Fr2Bi2O5 (#1); r2SCAN; nearest neighbours (Bi–O) 1.99 Å; nearest neighbours (Fr–O) 2.95 Å
K3DyHo2O6 (C2/m); r2SCAN; nearest neighbours (Ho–O) 2.29 Å; nearest neighbours (Dy–O) 2.30 Å; nearest neighbours (K–O) 2.77 Å